[ωB97M-V//ωB97X-D3(BJ)] gas-phase DEA pathway from Y(SiH₃)Cl₂ to the fragment anion SiH₃⁻ and its neutral counterpart YCl₂ (remark: not checked against measurements): thermochemical onset at 0 K = 1.07 eV
[ωB97M-V//ωB97X-D3(BJ)] the gas-phase ion-pair formation e⁻ + Zr(SiH3)Cl3 → Zr(SiH3)Cl2⁺ (rearranged) + Cl⁻ + e⁻ (remark: not checked against measurements): thermochemical onset at 0 K = 8.58 eV
[ωB97M-V//ωB97X-D3(BJ)] gas-phase dissociative electron attachment e⁻ + Al(nBu)Cl2 → Al(nBu)Cl + Cl⁻ (remark: not checked against measurements): thermochemical onset at 0 K = 1.64 eV
[CCSD(T)//ωB97X-D3(BJ)] e + FeF(CO) → F + Fe(CO)+ + 2e (dissociative ionization, gas phase) (remark: not checked against measurements): thermochemical onset at 0 K = 12.53 eV